Computed values

* Mg4 Pb1 Pt2 Sn1 Sr2 in Amm2, No. 38: AM05 (remark: doubtful: it includes the strain energy of another functional's geometry) energy of mixing from SrMg2PtSn and SrMg2PtPb in the I4mm structure 2.806 meV/atom